Within r²SCAN, Ti₃C₂N [P3̄m1] is found to have a crystallographic density Dx of 5.07 g/cm^3, an energy relative to the most stable decomposition products of 7 meV/atom, a cohesive energy Ec of 7.01 eV atom⁻¹ and a DOS(EF) of 0.22 per eV per atom. SrAg₂Se₂ [P3̄m1] was studied in r²SCAN, where its crystallographic density Dx equals 6.17 g/cm^3, its energy relative to the most stable decomposition products equals 1 meV/atom and its cohesive energy Ec equals 3.55 eV atom⁻¹. Within r²SCAN, Sr₂BeN₂ [I4/mmm] is found to have a crystallographic density Dx of 4.09 g/cm^3, an energy relative to the most stable decomposition products of -32 meV/atom and a cohesive energy Ec of 4.38 eV atom⁻¹. Within r²SCAN, RbTlO₂ [R3̄m] is found to have a crystallographic density Dx of 7.94 g/cm^3, an energy relative to the most stable decomposition products of -65 meV/atom and a cohesive energy Ec of 3.25 eV atom⁻¹. 2H-BaNiO₃ [P6₃/mmc] was studied in r²SCAN, where its crystallographic density Dx equals 6.13 g/cm^3, its energy relative to the most stable decomposition products equals -106 meV/atom and its cohesive energy Ec equals 5.00 eV atom⁻¹. KNi₃(PO₄)(P₂O₇) [P2₁/c] was studied in r2SCAN+U, where its crystallographic density Dx equals 3.98 g/cm^3 and its energy relative to the most stable decomposition products equals -7 meV/atom. Within r²SCAN, Mn₁₂Ge₄N₃ [P4/m] is found to have a crystallographic density Dx of 6.55 g/cm^3, an energy relative to the most stable decomposition products of 7 meV/atom, a cohesive energy Ec of 3.95 eV atom⁻¹ and a DOS(EF) of 0.52 per eV per atom. Within r2SCAN+rVV10, C₄H₆O₂S₂ [P1̄] is found to have a crystallographic density Dx of 1.73 g/cm^3, an energy relative to the most stable decomposition products of 134 meV/atom and a cohesive energy Ec of 4.41 eV atom⁻¹. Na₃PtO₄ [P2/c] was studied in r²SCAN, where its crystallographic density Dx equals 5.89 g/cm^3, its energy relative to the most stable decomposition products equals 10 meV/atom and its cohesive energy Ec equals 3.82 eV atom⁻¹. Within r2SCAN+U, BaEr₂CoO₅ [Immm] is found to have a crystallographic density Dx of 8.35 g/cm^3 and an energy relative to the most stable decomposition products of 17 meV/atom. Within r²SCAN, TiGeSi [Cmcm] is found to have a crystallographic density Dx of 5.42 g/cm^3, a cohesive energy Ec of 4.86 eV atom⁻¹ and a DOS(EF) of 0.278 per eV per atom. Sr3Ni2H9 [P-3m1] was studied in r²SCAN, where its crystallographic density Dx equals 4.27 g/cm^3, its energy relative to the most stable decomposition products equals 9 meV/atom, its cohesive energy Ec equals 3.06 eV atom⁻¹ and its DOS(EF) equals 0.09 per eV per atom. ordered CoGa₀.₅Al₀.₅ [P4/mmm] was studied in r²SCAN, where its crystallographic density Dx equals 7.76 g/cm^3, its energy relative to the most stable decomposition products equals -1 meV/atom, its cohesive energy Ec equals 4.32 eV atom⁻¹ and its DOS(EF) equals 0.29 per eV per atom. Within r²SCAN, ZnBeGe₂N₄ [Pc] is found to have a crystallographic density Dx of 5.59 g/cm^3, an energy relative to the most stable decomposition products of 23 meV/atom and a cohesive energy Ec of 4.55 eV atom⁻¹. Within r²SCAN, Sr₂SF₂ [P3̄m1] is found to have a crystallographic density Dx of 3.94 g/cm^3, an energy relative to the most stable decomposition products of 27 meV/atom and a cohesive energy Ec of 5.16 eV atom⁻¹. Within r²SCAN, TaMo [Pm-3m] is found to have a crystallographic density Dx of 13.83 g/cm^3, an energy relative to the most stable decomposition products of -8 meV/atom, a cohesive energy Ec of 6.99 eV atom⁻¹ and a DOS(EF) of 0.57 per eV per atom. RbLiMoO₄ [P6₃] was studied in r²SCAN, where its crystallographic density Dx equals 3.34 g/cm^3, its energy relative to the most stable decomposition products equals 5 meV/atom and its cohesive energy Ec equals 5.07 eV atom⁻¹. MgInAlS₄ [I4̄] was studied in r2SCAN+rVV10, where its crystallographic density Dx equals 2.95 g/cm^3, its energy relative to the most stable decomposition products equals 34 meV/atom and its cohesive energy Ec equals 4.13 eV atom⁻¹. Within r²SCAN, CoCu8 [P-3m1] is found to have a crystallographic density Dx of 9.19 g/cm^3, an energy relative to the most stable decomposition products of 32 meV/atom, a cohesive energy Ec of 3.95 eV atom⁻¹ and a DOS(EF) of 0.36 per eV per atom. Within r2SCAN+U, MnPO₄ [Pnma] is found to have a crystallographic density Dx of 3.60 g/cm^3 and an energy relative to the most stable decomposition products of 16 meV/atom. Experiment gives MnPO4 (Pnma) a density of 3.4 g/cm³ (purpurite). Sr₂FeTaO₆ [P2₁/c] was studied in r2SCAN+U, where its crystallographic density Dx equals 6.73 g/cm^3 and its energy relative to the most stable decomposition products equals -48 meV/atom. Within r²SCAN, MgCoNi [Amm2] is found to have a crystallographic density Dx of 6.03 g/cm^3, an energy relative to the most stable decomposition products of 27 meV/atom, a cohesive energy Ec of 3.77 eV atom⁻¹ and a DOS(EF) of 0.62 per eV per atom. Within r²SCAN, Rh2As [Fm-3m] is found to have a crystallographic density Dx of 10.11 g/cm^3, an energy relative to the most stable decomposition products of -116 meV/atom, a cohesive energy Ec of 5.11 eV atom⁻¹ and a DOS(EF) of 0.34 per eV per atom. Zr₅CuBi₃ [P6₃/mcm] was studied in r²SCAN, where its crystallographic density Dx equals 9.66 g/cm^3, its energy relative to the most stable decomposition products equals -67 meV/atom, its cohesive energy Ec equals 4.84 eV atom⁻¹ and its DOS(EF) equals 0.50 per eV per atom.